DFT results

Within r2SCAN, trigonal magnesium cadmium oxide (MgCd7O8) in P3m1, No. 156 is found to have a ferroelectric double-well depth of -12.2 meV atom⁻¹ and a polarisation reversal barrier of 12.1 meV atom⁻¹.
Within optB86b-vdW, orthorhombic K2NbOBr5 in Imm2, No. 44 is found to have a ferroelectric double-well depth of 12.5 meV atom⁻¹ and a polarisation reversal barrier of 12.5 meV atom⁻¹.
hexagonal sodium niobium selenide (NaNbSe2) in P63/mmc, No. 194 was studied in r²SCAN+rVV10, an upper bound, where its ferroelectric double-well depth equals 0.0 meV atom⁻¹ and its polarisation reversal barrier equals 0.0 meV atom⁻¹.
Within r²SCAN+D4, beta-gallium oxide hydroxide is found to have a ferroelectric double-well depth of 13.9 meV atom⁻¹ and a polarisation reversal barrier of 13.9 meV atom⁻¹.